the reaction RuH2(PF3)4* → RuH2(PF3)3* + PF3* on Ru(0001) precovered with 7.5 O per nm², 1.59 nm² cell
functional: harmonic transition-state theory on rev-vdW-DF2
remark: this method missed its lab check on clean surfaces' barriers; an earlier saddle may be higher; may be too fast, as any rise to the separated fragments isn't counted; further bonds break past the saddle
log10 of the reactive sticking coefficient at 300 °C, neglecting site blocking by the layer: -0.4